crystal  symmetry  system  theory  remark  result
ZrFeH  Pmma  -  AM05  -  net magnetization 0.3 μB/atom
LiZnCl3  C2/m, monoclinic  neutral Xe interstitial (Xe_i), cell size N_atoms = 30  r2SCAN+D3(BJ)  -  maximum host-atom displacement 2.055 Å
K2PbSeTe  P2_1/m, monoclinic  -  PBEsol+D3(BJ)  doubtful: it includes the strain energy of another functional's geometry  heat of formation -0.7 eV per atom
TiMoAlC  P6_3mc, hexagonal  -  DFT-PBEsol  -  N(E) within ~0.4 eV of EF 0.421 states/eV per atom